Simulation summary

compound  space group  case  theory  remark  highest Γ-point phonon frequency [cm-1]
Sb3P  P-1  -  rVV10  without LO-TO splitting  277
Sr2H2BrI  P4mm  -  HSE06  without LO-TO splitting  920
ScIrGa2  Cmcm  at p = 3 GPa  PET-OMat-S (machine-learned potential)  without LO-TO splitting  233
CuAl6Ge2  P-62m  -  PET-OMAD-S (machine-learned potential)  without LO-TO splitting  302
pseudowollastonite-type strontium metasilicate  -  (100)-plane biaxial strain: +0.8%  PBEsol  without LO-TO splitting  1115
Cd4SSeTe2  P3m1  -  PET-OMAD-S (machine-learned potential)  without LO-TO splitting  267
In2GaTe2Se  P-3m1  -  SevenNet-0 (machine-learned potential)  without LO-TO splitting  115
PbGeTe4  I422  -  r2SCAN  without LO-TO splitting  177
V2Rh3  Immm  at p = 16 GPa  PBEsol  without LO-TO splitting  285
ZnSn2  Fm-3m  -  HSE06  without LO-TO splitting  118
rhombohedral silver antimony telluride  -  -  PBEsol  without LO-TO splitting  145
Cd2HgZnTe4  Amm2  -  r2SCAN  without LO-TO splitting  159
Cs2PdTe2  Immm  -  PBEsol  without LO-TO splitting  200
CsRbGaInO4  P2/m  -  SevenNet-0 (machine-learned potential)  without LO-TO splitting  471
HfTa3CN3  Pm-3m  -  PBEsol  without LO-TO splitting  594
NaCaP  P4/nmm  -  PET-MAD-S 1.6 (machine-learned potential)  without LO-TO splitting  259